Computed values

Q: What does Meep, on r2SCAN give for IrUGe (Pnma) (gap: HSE06)?
A: The best focus (BF) difference between two pitches on the photomask is 6.4 nm and the contrast of the reticle's dense line/space pattern is 95.3 %.

Q: What does DFT (r2SCAN) give for double perovskite NbCrSr2O6?
A: The V/N is 12.2 Å³/atom.

Task: estimate the DFT (r2SCAN) result for normal spinel cobalt gallate.
Answer: bulk modulus 198 GPa

Q: What does hybrid DFT (HSE06) give for In2Ca3O6 (Pmc2_1)?
A: The net spin moment is 0.00 μB/atom.

Q: What does DFT (r2SCAN) give for Zr5Sb3N (P63/mcm)?
A: The electrical resistivity at 300 K is 136.4 uOhm cm.

In experiments on CuSbS2 (Pnma), the band gap is 1.5 eV (approximate).
Task: estimate the r2SCAN+rVV10 result for chalcostibite copper antimony disulphide.
Answer: theoretical E_g 0.98 eV

Q: What does DFT (r2SCAN) give for Sc4MnSe7 (Cm)?
A: The TDDFT absorption depth at 30.4 nm is 17.0 nm, the TDDFT absorption depth at 58.4 nm is 22.8 nm, the reflectivity at 30.4 nm (TDDFT) is 0.73 % and the reflectivity at 58.4 nm (TDDFT) is 7 %.

Q: What does DFT (r2SCAN) give for AgOF (P-1)?
A: The V/N is 15.0 Å³/atom.

Q: What does DD-r2SCANH with spin-orbit coupling give for AlCa3As3 (Pnma)?
A: The theoretical E_g is 1.54 eV.

Q: What does r2SCAN+rVV10 give for fcc praseodymium (Fm-3m)?
A: The formation energy per atom is 0.01 eV per atom.

Q: What does DFT (r2SCAN) give for CuTi2Si4 (Cmcm)?
A: The bulk modulus is 140 GPa.

In experiments on ZnSe (F-43m), the surface energy is 0.6 J/m² ((110) face, fracture energy, fracture experiments).
Q: What does r2SCAN+rVV10 give for a (10-13)-oriented surface of zinc monoselenide (ZnSe) (P6_222)?
A: The γ_surf is 0.56 J m⁻².

Task: estimate the r2SCAN+rVV10 result for Tl2Ca3I8 (C2/m).
Answer: V/N 44.0 Å³/atom

Q: What does hybrid DFT (HSE06) give for AlLa3O6 (Ia-3) (wavelength: 193)?
A: The n(193 nm, HSE06) is 2.28 and the Δn at 193 nm (HSE06 bands) is 0.000.

Task: estimate the the bands' velocities (r2SCAN, with PBEsol's spin-orbit correction) result for TaInS2 (P-6m2).
Answer: intraband plasma energy at the r2SCAN level 3.81 eV

Task: estimate the r2SCAN+rVV10 result for Ag2Ba2Te3 (C2/m).
Answer: theoretical E_g 1.54 eV

Task: estimate the r2SCANh result for Ti4Ca3RaO12 (P4/mmm).
Answer: theoretical E_g 3.04 eV

Q: What does DFT (r2SCAN) give for Ni2Ta4C (Fd-3m)?
A: The ⟨ε_2^inter⟩ (λ = 800–2500 nm) is 35.7, the ⟨σ_abs⟩/V over the 700–1350 nm band for a small sphere in H₂O is 4.83 μm² per μm³ and the ⟨σ_abs⟩/V over the 400–700 nm band for a small sphere in H₂O is 11.4 μm² per μm³.

Task: estimate the r2SCAN+rVV10 result for GaRu3Sc4 (R-3m).
Answer: net spin moment 0.00 μB/atom

As measured, La2S3 (phase not stated) has a thermal conductivity of 2.3 W/(m K) (293 K).
Task: estimate the Boltzmann equation in r2SCAN+rVV10 result for α-lanthanum(III) sulfide.
Answer: wave-like tunneling fraction of the lattice thermal conductivity at room temperature from the Boltzmann transport equation with r2SCAN 7.00 %, lattice thermal conductivity anisotropy ratio κ_max/κ_min at room temperature (BTE, r2SCAN) 1.88, κ_lat along the lowest-conductivity axis (T = 300 K, BTE, r²SCAN) 2.05 W m⁻¹ K⁻¹, mean ratio of phonon line width to phonon frequency at room temperature (DFT-BTE, r2SCAN) 1.80 % and κ_l,avg (300 K, phonon BTE, r2SCAN) 2.85 W m⁻¹ K⁻¹

Q: What does DFT (r2SCAN) give for AuIrTa6 (Pm-3)?
A: The modulus of elasticity in shear is 111 GPa and the Young's modulus is 288 GPa.

Q: What does r2SCAN+rVV10 give for Sn3GeO8 (Immm)?
A: The V/N is 11.3 Å³/atom.

Measurements on GaSe (phase not stated) find an electron mass of 0.5 m_e (in the basal plane, indirect-gap conduction band minimum).
Q: What does DFT (r2SCAN) give for γ′-gallium monoselenide?
A: The electron effective mass is 0.29 mₑ.

Q: What does DFT (r2SCAN) give for Al4IrCeSi2 (P4/mmm)?
A: The V/N is 18.0 Å³/atom.